Formula  Space group  Method  Result
RhPd$_5$Sn$_2$  Pbam, No. 55  r2SCAN  states at the Fermi level per eV per atom of its element (Rh 4d) 1.72; states at the Fermi level per eV per atom of its element (Pd 4d) 0.58; states at the Fermi level per eV per atom of its element (Sn 5s) 0.17; states at the Fermi level per eV per atom of its element (Sn 5p) 0.22
Hf$_3$TiIn  Cmcm, No. 63  r2SCAN  states at the Fermi level per eV per atom of its element (Hf 5d) 0.87; states at the Fermi level per eV per atom of its element (Ti 3d) 0.89; states at the Fermi level per eV per atom of its element (In 5s) 0.026; states at the Fermi level per eV per atom of its element (In 5p) 0.27
Ti$_8$AlGe$_2$  C2/m, No. 12  r2SCAN  states at the Fermi level per eV per atom of its element (Ti 3d) 0.71; states at the Fermi level per eV per atom of its element (Al 3p) 0.13; states at the Fermi level per eV per atom of its element (Ge 4s) 0.010; states at the Fermi level per eV per atom of its element (Ge 4p) 0.10
YScMn$_2$Si$_2$C  Cm, No. 8  r2SCAN  states at the Fermi level per eV per atom of its element (Y 4d) 0.39; states at the Fermi level per eV per atom of its element (Sc 3d) 0.51; states at the Fermi level per eV per atom of its element (Mn 3d) 0.80; states at the Fermi level per eV per atom of its element (Si 3p) 0.22; states at the Fermi level per eV per atom of its element (C 2p) 0.088